At the ωB97X-D3(BJ) level, the gas-phase SnH(CH3)3···BH3 adduct formed prior to ligand exchange to SnH2(CH3)2 and BH2CH3 (S = 0) shows a B-C distance (bond that the reaction forms) of 3.52 Å and a B-C Mayer bond order (bond that the reaction forms) of 0.00.